DFT results

## Eu2Zn2S3F2 [I-4m2]
PBE results
density: 5.45 g/cm³
energy above competing phases: 47 meV/atom
cohesive energy: 4.01 eV/atom
states at Fermi level: 0.10 per eV per atom

## ThV2O6 [Cmmm]
r2SCAN results
density: 6.56 g/cm³
energy above competing phases: 51 meV/atom
cohesive energy: 6.70 eV/atom
states at Fermi level: 0.15 per eV per atom

## BaRu2Sb2 [I4/mmm], no spin
r2SCAN results
density: 7.86 g/cm³
cohesive energy: 4.47 eV/atom
states at Fermi level: 0.32 per eV per atom

## K3Bi3O8 [P-3]
r2SCAN+D3 results
density: 5.67 g/cm³

## ZnSeO3·H2O [Cc]
r2SCAN+rVV10 results
density: 4.02 g/cm³
energy above competing phases: 7 meV/atom
cohesive energy: 3.73 eV/atom
measured: ZnSeO3(H2O) (monoclinic, P21/c): density 3.83 g/cm³

## Ru3Pd [P63/mmc]
r2SCAN results
density: 12.27 g/cm³
energy above competing phases: 67 meV/atom
cohesive energy: 5.68 eV/atom
states at Fermi level: 0.73 per eV per atom

## NbMnBe [Pnma]
r2SCAN results
density: 6.63 g/cm³
energy above competing phases: -8 meV/atom
cohesive energy: 4.63 eV/atom
states at Fermi level: 0.42 per eV per atom

## Li3LuF6 [P-31c]
r2SCAN results
density: 4.25 g/cm³
energy above competing phases: 156 meV/atom
cohesive energy: 4.95 eV/atom

## anhydrous calcium sulfate [P4/nbm]
PBE results
density: 3.12 g/cm³
energy above competing phases: 127 meV/atom
cohesive energy: 4.97 eV/atom
measured: CaSO4 (Cmcm): cohesive energy 2887.8 kJ/mol (298 K, standard enthalpy of atomisation); CaSO4 (anhydrite, Cmcm): density 2.9 g/cm³ (specific gravity)

## Zn2AuGaO4 [R3m]
r2SCAN results
density: 8.00 g/cm³
energy above competing phases: 53 meV/atom
cohesive energy: 4.03 eV/atom

## Sr2MnZrO6 [C2/m]
r2SCAN results
density: 5.61 g/cm³
energy above competing phases: -2 meV/atom
cohesive energy: 6.07 eV/atom

## VFe2Co3H3 [P31m]
r2SCAN results
density: 7.72 g/cm³
energy above competing phases: 197 meV/atom
cohesive energy: 3.90 eV/atom
states at Fermi level: 0.31 per eV per atom

## Th3Zr2Pt5Sn5 [R3m]
r2SCAN results
density: 11.13 g/cm³
energy above competing phases: 27 meV/atom
cohesive energy: 6.07 eV/atom

## Ag6Mo10O33 [P-1]
r2SCAN+rVV10 results
density: 5.57 g/cm³
energy above competing phases: 13 meV/atom
cohesive energy: 5.29 eV/atom
measured: density 5.26 g/cm³ (single crystal, X-ray density)

## Fe5(OH)2F8 [Cm]
r2SCAN+U results
density: 4.05 g/cm³
energy above competing phases: 34 meV/atom

## LiNbNi2Sb2 [I-42d]
r2SCAN results
density: 7.36 g/cm³
energy above competing phases: -89 meV/atom
cohesive energy: 4.26 eV/atom

## CuTi2O5 [Cc]
r2SCAN+U results
density: 4.85 g/cm³
energy above competing phases: 88 meV/atom

## PON [I-4m2]
r2SCAN results
density: 2.50 g/cm³
energy above competing phases: 24 meV/atom
cohesive energy: 4.93 eV/atom

## Mn3PdO8 [R-3m]
r2SCAN+U+rVV10 results
density: 5.15 g/cm³
energy above competing phases: 81 meV/atom

## VOIBr6 [P-1]
r2SCAN+D4 results
density: 4.01 g/cm³
energy above competing phases: 49 meV/atom

## indium monobismuthide [P4/nmm]
r2SCAN results
density: 8.50 g/cm³
energy above competing phases: 59 meV/atom
cohesive energy: 2.37 eV/atom
states at Fermi level: 0.25 per eV per atom

## GdMgNiSn [F-43m]
PBE results
density: 7.52 g/cm³
energy above competing phases: 225 meV/atom
cohesive energy: 3.57 eV/atom
states at Fermi level: 0.55 per eV per atom

## Nd2(O2)3 [R-3c]
r2SCAN results
density: 6.13 g/cm³

## LiFeZnP2 [P-4m2]
r2SCAN results
density: 3.81 g/cm³
cohesive energy: 3.24 eV/atom

## Y4P3 [R-3m]
r2SCAN+rVV10 results
density: 4.27 g/cm³
energy above competing phases: 26 meV/atom
cohesive energy: 5.60 eV/atom
states at Fermi level: 0.29 per eV per atom

## KAgSe [P4/nmm]
r2SCAN+rVV10 results
density: 4.93 g/cm³
cohesive energy: 3.06 eV/atom
measured: density 4.84 g/cm³ (PbFCl type, X-ray density, X-ray diffraction)

## TiFe2Ni [F-43m]
r2SCAN results
density: 7.28 g/cm³
energy above competing phases: 118 meV/atom
cohesive energy: 4.81 eV/atom
states at Fermi level: 0.88 per eV per atom

## Lu3Ir3Ga8 [Immm]
r2SCAN results
density: 11.30 g/cm³
energy above competing phases: 73 meV/atom
cohesive energy: 4.77 eV/atom
states at Fermi level: 0.41 per eV per atom

## Sc6ZnAlN2 [Fm-3m]
r2SCAN results
density: 3.82 g/cm³
energy above competing phases: -12 meV/atom
cohesive energy: 5.04 eV/atom
states at Fermi level: 0.36 per eV per atom

## Mn2CrVO8 [Immm]
r2SCAN+U results
density: 4.95 g/cm³
energy above competing phases: 30 meV/atom

## NaBaSeF [P4/nmm]
r2SCAN results
density: 4.42 g/cm³
energy above competing phases: 38 meV/atom
cohesive energy: 4.26 eV/atom

## Li3MnCuP2 [P4/nmm]
r2SCAN results
density: 3.42 g/cm³
energy above competing phases: 81 meV/atom
cohesive energy: 3.27 eV/atom